We ran r²SCAN on a Ga atom (bonded to 4 O at 1.81 to 1.85 Å) in amorphous oxide with a metal composition of In:Ga:Zn = 3:1:2 (defect-free, melt-quenched sample 1) (remark: such values missed their lab check; a learned potential made the glass) and found that its quadrupole coupling C_Q of ⁷¹Ga is 20.3 MHz and its field-gradient asymmetry η is 0.45. We ran transition-state theory on r²SCAN+rVV10 on the reaction N-H* + Si2H6 → N-SiH2(SiH3)* + H2 on a-Si3N4 with an areal density of 4.3 per nm² for NH2 and 4.3 per nm² for NH (1.16 nm² supercell, gas pressure 10 Pa) (remark: not checked against measurements; its edge-sharing tetrahedra may be unusually reactive; one patch of a glass that a learned potential made; the slab has a lower form) and found that its log10 of the prefactor of desorption of the gaseous product in s⁻¹ (250 °C) is 12.6 and its log10 of the rate constant of desorption of the gaseous product in s⁻¹ (250 °C) is 12.9.